Compound & Space group & Functional & Density [g/cm3] & Decomposition energy (negative if stable) [meV per atom] & Cohesion energy [eV per atom] & Density of states at the Fermi level [per eV per atom] \\
\hline
LaIr2Si2 & P4/nmm & GGA-PBE & 10.81 & 14 & 6.63 & 0.59 \\